Simulation summary

Crystal	Symmetry	Case	Method	Calculated smallest direct gap [eV]	lab value
TiO$_2$	P4$_2$/nmc	constrained to the HfO$_2$ lattice	GGA-PBEsol	2.064	unstrained TiO2 (anatase, I41/amd): smallest direct gap 3.5 eV